First-principles data

According to DFT-r2SCAN, an O atom (bonded to 1 In and 3 Zn; 3.19 Å from the defect) at an O vacancy holding one H (charge +1; as H on metal; the missing O was bonded to 3 In and 1 Zn; nearest metals Zn at 1.8 Å, In at 2.2 Å, In at 2.3 Å, In at 2.8 Å and In at 2.9 Å) in amorphous In-Zn oxide (In:Zn = 1:1) (remark: such values missed their lab check; a learned potential made the glass) has a ¹⁷O C_Q of -1.21 MHz and an electric-field-gradient (EFG) asymmetry η of 0.39.
At the DFT-r2SCAN level, an O atom (bonded to 3 In; 2.75 Å from the defect) at interstitial H (charge -1; as a hydroxyl; nearest metals In at 2.7 Å, In at 2.8 Å, Zn at 2.9 Å, In at 3.2 Å and In at 3.3 Å) in amorphous indium gallium zinc oxide with an atomic ratio of In:Ga:Zn = 10:1:1 (remark: such values missed their lab check; a learned potential made the glass; it may ionize in a larger cell; metals trap two of the electrons, and in HSE06 such forms are almost never as stable as charge +1) shows a ¹⁷O C_Q of 4.09 MHz and an electric-field-gradient (EFG) asymmetry η of 0.56.
At the HSE06 on r2SCAN geometries level, an O atom (bonded to 3 Ga; 2.86 Å from the defect) at interstitial H (charge -1; as a hydroxyl; nearest metals Ga at 2.4 Å, Ga at 2.6 Å, Ga at 2.7 Å, Ga at 2.7 Å and Ga at 2.8 Å) in amorphous indium gallium oxide with an atomic In:Ga ratio of 1:5 (remark: such values missed their lab check; a learned potential made the glass; metals trap two of the electrons, and in HSE06 such forms are almost never as stable as charge +1) shows a ¹⁷O C_Q of 6.42 MHz.
According to DFT-r2SCAN, an O atom (bonded to 2 Ga and 1 Zn at 1.85 to 2.00 Å) in amorphous indium gallium zinc oxide with an atomic ratio of In:Ga:Zn = 1:3:6 (no defects, quench #5) (remark: such values missed their lab check; a learned potential made the glass) has a ¹⁷O C_Q of 4.44 MHz and an electric-field-gradient (EFG) asymmetry η of 0.65.